- SnPbGe2Te6 [P312]: PET-MAD-S 1.6 (machine-learned potential) (remark: doubtful: it includes the strain energy of another functional's geometry) energy of mixing from SnGeTe3 and PbGeTe3 in the P-31m structure -15.89 meV/atom